Calculated properties

* VSnPtSe₆ [Cm, No. 8], ferromagnetic (001) planes stacked antiferromagnetically: rVV10 net spin moment 0.0 μ_B/atom
* UCoGe [P63/mmc]: HSE06 net spin moment 0.9 μ_B/atom [measured: UCoGe (Pnma): saturation moment per atom = 0.017 μB]